We ran GFN1-xTB (tight binding) on Pb₄SnSe₃Te₂ (space group I4mm, tetragonal) ((001) biaxial strain, ε = -2%) and found that its volume is 25.9 Å³/atom. When Co2PtNi (space group Pmma) (at 2 GPa) is calculated with MACE-MPA-0 (machine-learned potential), the volume is 12.2 Å³/atom.